Simulation summary

According to RPA@r2SCAN, HfZrCB [P4/mmm] has a formation energy from the elements of -0.69 eV per atom.

According to PET-OMAD-S (machine-learned potential), LaInGaSn [Pmmm] has a formation energy from the elements of -0.54 eV per atom.

At the GFN1-xTB (tight binding) level, SnGe [F-43m] shows a max. Γ phonon freq. (computed cell) of 229.2 cm-1.

At the TM level, LiAg3I4 [I-42m] (+2% biaxial strain in the (001) plane) shows a theoretical electronic band gap of 2.01 eV.

At the PET-OMat-S (machine-learned potential) level, LuZr3 [P-6m2] shows a formation energy from the elements of 0.03 eV per atom.

At the HSE06 hybrid DFT level, CoCuPt8 [Cmmm] (remark: doubtful) shows a V/N of 14.7 Å³/atom.

According to rVV10, Zr2SnSe6 [P-3m1] has a theoretical lowest direct bandgap of 0.850 eV.

According to r2SCAN meta-GGA, RbCd4P2Bi [R-3m] has a V/N of 28.2 Å³/atom.

At the SCAN level, SrMg2Bi2 [I4/mmm] shows a reflectivity R(λ = 589 nm) of 50.18 %, an index of refraction at 589 nm of 4.898, an optical constant k at λ = 589 nm of 2.131, an index of refraction at 193 nm of 0.621 and an optical constant k at λ = 193 nm of 1.997.

At the r2SCAN+SOC level, LaHg3Al [I4mm] (-0.5% biaxial strain in the (001) plane) shows an average DOS within approximately ±0.2 eV of the Fermi level of 0.405 states/eV per atom, a strain energy of 0.376 meV per atom and an average in-plane stress (tensile positive) of -0.470 GPa.

At the r2SCAN meta-GGA level, TaCo4Al5 [P4/mmm] shows a formation energy from the elements of -0.49 eV per atom.

According to r2SCAN meta-GGA, Fe2RuAl3 [P4/mmm] (remark: doubtful: it relaxed to a cell whose proportions differ from the given one's by over 8%) has an elastic stiffness constant C44 of -3778 GPa and a maximum local spin moment of 2.165 μ_B.

According to GFN1-xTB (tight binding), Cu2HgBr2ClI [P1] has a polycrystalline shear wave velocity of 1.271 km s⁻¹ and a Debye temperature from elastic constants of 137.2 K.

According to DFT (PBEsol), PtRhCuAl [P42/mmc] has an electrical resistivity at 300 K of 9.7 μΩ·cm.

According to r2SCAN+SOC, AgCuCdSiTe4 [I-4] has a V/N of 29.7 Å³/atom.

According to GFN1-xTB (tight binding), titanium disulphide [P42/mnm] (at 4 GPa) (remark: doubtful: it relaxed to a cell whose proportions differ from the given one's by over 8%) has a lowest optical phonon frequency at Γ (imaginary shown as negative) of -37.77 cm-1.